Calculated properties

The band of the bend of OH bonded to Si (mixed with the Si-O stretch of OH bonded to Si; the 3rd highest in wavenumber of 4 such; 2 modes per cell) on amorphous SiO₂ with 4.1 OH/nm² (A_cell = 1.5 nm²) was studied in r²SCAN+rVV10 (remark: not checked against measurements; one small patch, and a learned potential made the glass), where its infrared intensity per cell for polarization perpendicular to the surface equals 250 km/mol. Within RPBE//rev-vdW-DF2, the dissociation of adsorbed CH₃N(CH₂)CHC(CH₂)O into adsorbed CH₂N(CH₂)CHC(CH₂)O and H on Cu(111) (remark: not checked against measurements) is found to have an energy of reaction with all species adsorbed separately of 0.81 eV.